At the r2SCAN+rVV10 level, NaHgBrF2 (P21/m) shows an electron mass (at 12° from a) of 0.36 m_e, an electron mass (along b) of 0.55 m_e and an electron mass (at 12° from the normal to the ab plane) of 0.62 m_e.

At the r2SCAN+rVV10 level, Ag6Br5F (P3m1) shows an electron mass (in the ab plane) of 0.36 m_e and an electron mass (along c) of 0.29 m_e.

At the r2SCAN+U level, triclinic CeP5O14 shows an electrons per atom (filled shells, Ce 5d) of 1.0, a band centre from the valence band top (filled shells, Ce 5d) of -6.42 eV, an electrons per atom (filled shells, Ce 4f) of 1.1, a band centre from the valence band top (filled shells, Ce 4f) of -0.23 eV, an electrons per atom (filled shells, P 3p) of 0.9 and a band centre from the valence band top (filled shells, P 3p) of -7.73 eV.

According to r2SCAN+U+rVV10, W2NI8 (P-1) has a field gradient Vzz (W) of -17.6 ×10²¹ V/m², a field gradient's asymmetry (W) of 0.05, a field gradient Vzz (N) of -4.79 ×10²¹ V/m², a field gradient's asymmetry (N) of 0.37, a quadrupole coupling size (N) of 2.37 MHz and a highest NQR line (N) of 1.99 MHz.

At the GW (G₀W₀@r2SCAN) level, pyrochlore Sc2Si2O7 (Fd-3m) shows a theoretical least direct gap of 6.83 eV, a quasiparticle weight at valence top of 0.79 and a quasiparticle weight at conduction bottom of 0.79.

At the r2SCAN meta-GGA level, Ga3Al4 (Immm) shows a unscreened plasma energy of free electrons of 12.00 eV, a least unscreened plasma energy over polarisations of 11.83 eV, a lowest plasmon of 14.83 eV, a plasmonic quality −ε1/ε2 at 633 nm of 2.8, a sunlight absorbed by an opaque piece of 7 % and a daylight through a 10 nm film of 7 %.

At the r2SCAN meta-GGA level, Pr8B7Cl7 (P-1) shows a bulk modulus of 54 GPa.

At the r2SCAN meta-GGA level, Al9Rh2La (I41/amd) shows a field gradient Vzz (La) of -3.36 ×10²¹ V/m², a field gradient's asymmetry (La) of 0.00, a quadrupole coupling size (La) of 16.7 MHz, a highest NQR line (La) of 3.58 MHz, a field gradient Vzz (Rh) of 2.92 ×10²¹ V/m² and a field gradient's asymmetry (Rh) of 0.76.

According to r2SCAN meta-GGA, Zr3NbZn2 (Cmmm) has a resistivity times mean free path along worst axis of 19.4 ×10⁻¹⁶ Ω m².

At the r2SCAN meta-GGA level, PdSc2Ge (Fm-3m) shows an interband ε2 (0.5 eV) of 11, an interband ε2 (0.75 eV) of 36, an interband ε2 (1 eV) of 26, an interband ε2 (1.25 eV) of 23, an interband ε2 (1.5 eV) of 16 and an interband ε2 (2 eV) of 9.3.

According to r2SCAN meta-GGA, Sc3Pd3Ge2Si (P-62m) has a nearest neighbours (Pd–Si) of 2.53 Å, a nearest neighbours (Pd–Ge) of 2.59 Å and a nearest neighbours (Sc–Ge) of 2.79 Å.

According to r2SCAN+rVV10, Bi (I4/mmm) has a colour CIELAB (L*) of 92, a colour CIELAB (a*) of 0.00, a colour CIELAB (b*) of 2 and a colour CIELAB (C*) of 2.

At the HSE06 hybrid DFT level, SrBa2Te3 (Immm) shows a theoretical band gap of 2.3 eV.

At the r2SCAN meta-GGA level, Ga3RhLa3Ge2 (P-62m) shows a field gradient Vzz (Ga) of -9.46 ×10²¹ V/m², a field gradient's asymmetry (Ga) of 0.09, a quadrupole coupling size (Ga) of 39.1 MHz, a highest NQR line (Ga) of 19.6 MHz, a field gradient Vzz (Ge) of -14.6 ×10²¹ V/m² and a field gradient's asymmetry (Ge) of 0.00.

At the r2SCAN+rVV10 level, La3PTe2 (P-3m1) shows a mean Bader basin volume (La) of 23.9 Å³, a mean Bader basin volume (P) of 33.4 Å³ and a mean Bader basin volume (Te) of 42.1 Å³.

At the r2SCAN+rVV10 level, 1T-VSeS shows an electrons per atom (filled shells, V 3d) of 3.8, a band centre from the Fermi level (filled shells, V 3d) of -2.77 eV, an electrons per atom (filled shells, Se 4p) of 4.3, a band centre from the Fermi level (filled shells, Se 4p) of -3.29 eV, an electrons per atom (filled shells, S 3p) of 4.5 and a band centre from the Fermi level (filled shells, S 3p) of -3.68 eV.

According to r2SCAN+rVV10, Bi2MgCa (P4/nmm) has a plasma frequency of 4.76 eV, a rms Fermi velocity of 9.71 ×10⁵ m/s, a resistivity times mean free path of 31.7 ×10⁻¹⁶ Ω m², a lowest plasma frequency of 0.52 eV, a highest plasma frequency of 5.82 eV and a resistivity times mean free path along best axis of 21.9 ×10⁻¹⁶ Ω m².

At the r2SCAN+U+rVV10 level, In3MnTl3Br8 (R-3m) shows a net moment of 0.0 μB per atom.

According to r2SCAN+rVV10, C4H20I8N2O4Sb2 (P21/c) has an energy of formation of -0.5 eV per atom.

According to r2SCAN meta-GGA, In3Pt3Sr (Pmmn) has a bulk modulus of 103 GPa.

According to r2SCAN with spin–orbit coupling, RbBi2Cl7 (Cmmm) has a valence spin splitting of 0.00 meV, a valence spin splitting coefficient α of 0.00 eV Å, a conduction spin splitting of 0.00 meV and a conduction spin splitting coefficient α of 0.00 eV Å.

According to r2SCAN meta-GGA, Ga3FeZr2 (P63/mmc) has a plasma frequency of 2.18 eV, a rms Fermi velocity of 2.40 ×10⁵ m/s, a resistivity times mean free path of 27.0 ×10⁻¹⁶ Ω m², a lowest plasma frequency of 1.80 eV, a highest plasma frequency of 2.80 eV and a resistivity times mean free path along best axis of 15.9 ×10⁻¹⁶ Ω m².

According to r2SCAN meta-GGA, IrFe3 (R-3m) has a site moments (Fe) of 3.01 μB and a site moments (Ir) of 0.85 μB.

According to r2SCAN+rVV10, PuY2Rb3Se6 (C2/m) has a volume of 31 Å³ per atom.

At the r2SCAN meta-GGA level, Fe2TlS3 (P21/m) shows a mean Bader charge (Tl) of 0.70 e, a mean Bader charge (Fe) of 0.99 e and a mean Bader charge (S) of -0.90 e.

According to r2SCAN meta-GGA, InAuAg2 (I4/mmm) has a volume of 18 Å³ per atom.

At the r2SCAN+rVV10 level, PuPa3K4Te8 (R-3m) shows a resistivity times mean free path along worst axis of 321 ×10⁻¹⁶ Ω m² and a spin polarisation of current of 100 %.

According to r2SCAN+rVV10, In3Se2 (Fdd2) has an interband ε2 (3 eV) of 19 and an interband ε2 (5 eV) of 6.6.

According to r2SCAN meta-GGA, Ga3Pt2Sr4 (C2/m) has an energy of formation of -0.7 eV per atom.

At the r2SCAN+rVV10 level, NdCsS4 (P4/nbm) shows a nearest neighbours (S–S) of 2.10 Å, a nearest neighbours (Nd–S) of 2.94 Å and a nearest neighbours (Cs–S) of 3.58 Å.

At the r2SCAN meta-GGA level, Sr4Cu3Ga (Pmm2) (remark: metallic, and in good metals electrons carry most of the heat) shows a bulk over shear modulus of 2.43, a longitudinal sound speed of 3.20 km/s, a transverse sound speed of 1.65 km/s, a mean sound speed of 1.85 km/s, a Debye temperature of 179 K and a minimum lattice thermal conductivity of 0.38 W/(m K).

At the r2SCAN meta-GGA level, Ru2PtO6 (P-3m1) shows an elastic constant (C11) of 374 GPa, an elastic constant (C12) of 156 GPa, an elastic constant (C13) of 124 GPa, an elastic constant (C33) of 188 GPa, an elastic constant (C44) of 100 GPa and an elastic constant (C14) of 0.5 GPa.